Calculated properties

dimanganese trioxide (Mn$_2$O$_3$) (C2/c) | r²SCAN+U+rVV10 | density ρ 5.11 g/cm³ | energy above the convex hull of competing phases 32 meV per atom [experiment: Mn2O3 (α, Ia-3): density 4.89 g/cm³ (298 K)]
NaCu$_2$InI$_6$ (Cm) | r²SCAN+rVV10 | density ρ 5.20 g/cm³ | energy above the convex hull of competing phases 48 meV per atom | E$_{coh}$ 2.63 eV atom⁻¹
Ti3MoAl4 (I4/mmm) | r²SCAN | density ρ 4.60 g/cm³ | E$_{coh}$ 4.65 eV atom⁻¹ | total density of states (TDOS) at E$_F$ 0.65 per eV per atom
BaOs2As2 (I4/mmm) | r²SCAN+rVV10 | density ρ 10.39 g/cm³ | energy above the convex hull of competing phases 163 meV per atom | E$_{coh}$ 5.57 eV atom⁻¹ | total density of states (TDOS) at E$_F$ 0.42 per eV per atom